Computed values

BaZrTeO6 (P312) was studied in DFT-r2SCAN, where its formation energy equals -2.6 eV/atom.
Within DFT-r2SCAN, Ba3Th3Ni2Zn4Si6 (C2/m, monoclinic) is found to have a formation energy of -0.6 eV/atom.
PbYBi10OSe8 (Cm) was studied in r2SCAN+rVV10, where its formation energy equals -0.6 eV/atom.
Ca3ScAlSiS8 (P21/c, monoclinic) was studied in DFT-r2SCAN, where its formation energy equals -1.8 eV/atom.
Na3HgRu4O12 (R3, rhombohedral) was studied in DFT-HSE06, where its formation energy equals -1.1 eV/atom.
Within r2SCAN+rVV10, Be2SiC2 (P-4m2) is found to have a formation energy of -0.1 eV/atom.
Within r2SCAN+rVV10, Ba2CuP (P63/mmc, hexagonal) is found to have a formation energy of -0.6 eV/atom.
Within DFT-r2SCAN, Ba5Sb2O2 (Pbam) is found to have a formation energy of -2.0 eV/atom.